Formula & Space group & Theory & Result \\
\hline
C6H8CdClO3P & C2/c & r²SCAN+rVV10 & field gradient Vzz (P) -2.44 ×10²¹ V/m²; field gradient's asymmetry (P) 0.51; field gradient Vzz (Cl) -5.45 ×10²¹ V/m²; field gradient's asymmetry (Cl) 0.41; quadrupole coupling size (Cl) 10.8 MHz; highest NQR line (Cl) 5.53 MHz \\
Pt4SnSb3 & Pmm2 & r2SCAN & mean Bader charge (Pt) -0.76 e; mean Bader charge (Sn) 0.94 e; mean Bader charge (Sb) 0.69 e \\
NbNi6Cu5 & P2/m & r2SCAN & absorption of a small sphere in water (400 to 700 nm) 14 μm²/μm³; absorption of a small sphere in water (700 to 1350 nm) 3.3 μm²/μm³ \\
Ba2MnO4 & Pnma & r²SCAN+U & shear modulus 24.2 GPa; Young's modulus 65.3 GPa; Poisson ratio 0.35; density 5.62 g/cm³; hydrostatic bulk modulus 68.6 GPa; universal anisotropy index 1.0 \\